Within HSE06+BSE, PS (C2/c) is found to have a binding energy of the lowest direct exciton of 0.819 eV and an energy of the lowest bright exciton of 2.454 eV.